Computed values

formula	symmetry	system	functional	result
Nb2VC2	C2/c	-	DFT-r2SCAN	volume 12.3 Å³ per atom
Y2C electride	R-3m	no spin	r²SCAN+rVV10	bulk modulus 68 GPa
iron zirconium molybdenum oxide FeZr7Mo8O32	C2, #5	-	r²SCAN+U	magnetic moment 0.21 μB per atom
rubidium beryllium phosphide Rb4BeP2	R-3m, #166	-	r²SCAN+rVV10	density 2.77 g/cm³; energy above competing phases -62 meV/atom; cohesive energy 2.53 eV/atom
GdHg5	P-62m	-	DFT-r2SCAN	volume 24.1 Å³ per atom
sulvanite Cu3NbTe4	P-43m	(100) surface	the study of adsorption in HSE06 (starting from r²SCAN+rVV10's structures)	adsorption energy of S by HSE06 0.59 eV; adsorption energy of O less that of S by HSE06 1.01 eV
BHf5N4 (001) surface	I4/m, #87	-	DFT-r2SCAN	work function 2.60 eV
Ba3N8O6P6	P-3, #147	-	DFT-r2SCAN	formation energy -1.80 eV per atom